Calculated properties

monoclinic HfO₂ (P2₁/c), complex formed by S replacing O and Sn replacing Hf by HSE06 (remark: a level of S_O–Sn_Hf may be missing) -> metastable transition level above valence band (-1/-2) 4.27 eV, metastable transition level below conduction band (-1/-2) 1.42 eV
monoclinic ZrO2 (P21/c), N on O's site next to Nb on Zr's site by HSE06 -> metastable transition level above valence band (+1/0) 1.23 eV, metastable transition level below conduction band (+1/0) 3.98 eV